First-principles data

- Sr7HfN6 (strontium hafnium nitride) [Pbcn]: r2SCAN + SOC r2SCAN gap with the coupling 1.57 eV